crystal, space group, functional, result
RbInTe2, I4/mcm, r²SCAN, density 5.05 g/cm^3; E_hull (compound itself excluded from the hull) -65 meV per atom; crystal binding energy relative to isolated atoms 2.82 eV/atom
Ag2CdSiS4, "P21/c, #14", "derived from HSE06, and from the study of doping limits (r2SCAN, against HSE06's band edges)", width of the Fermi-level window between the doping limits 0.85 eV